Simulation summary

Calculations on the complex formed by boron at the gallium position and manganese at the gallium position (B_Ga–Mn_Ga) in GaN (gallium nitride) (charge -1, spin 5/2, about C1 symmetry, nucleus: Ga with 4 N at 1.91 to 1.96 Å, 3.25 Å from the atom with the most spin) with PBEsol on HSE06 geometries yield an e²qQ/h for ⁶⁹Ga of -11.4 MHz and a Voronoi spin population of the atom of 0.013 electrons.

Calculations on the complex formed by iron at the gallium position and zinc at the gallium position (Fe_Ga–Zn_Ga) in beta-Ga₂O₃ in C2/m, No. 12 (charge 0, spin 2, on the Ga site with 4 O at a mean 1.84 Å and the Ga site with 6 O at a mean 2.00 Å, about C1 symmetry, nucleus: Ga with 6 O at 1.92 to 2.06 Å, 3.07 Å from the atom with the most spin) with DD-PBE0 on HSE06 geometries yield an e²qQ/h for ⁶⁹Ga of 19.1 MHz and a Voronoi spin population of the atom of 0.005 electrons.